Crystal  Symmetry  Theory  Remark  Lowest optical phonon at the zone centre (negative if imaginary) [cm⁻¹]
Fe3PbSn2  No. 191  DFT-HSE06  not the ground state; doubtful  49.84
ReMo2Mn  F-43m  MACE-MPA-0 (machine-learned potential)  not the ground state  149.6